Simulation summary

[DFT-r2SCAN] NaLa4Te5 [Immm]: density = 5.90 g/cm³, energy above competing phases = -6 meV/atom, cohesive energy = 4.59 eV/atom, states at Fermi level = 0.45 per eV per atom
[DFT-r2SCAN] (01-12)-oriented Ti11B24As surface [R-3m]: surface energy = 2.81 J/m²
[DFT-r2SCAN] V2SiO5 [P-1] (remark: the magnetic order is undecided): largest atomic moment = 1.47 μB, magnetisation = 0.00 T, lead of parallel spins over the best other order = -33 meV per magnetic atom
[DFT-r2SCAN] La6Zn2O10(O2) [Cm]: shear modulus = 35 GPa, Young's modulus = 96 GPa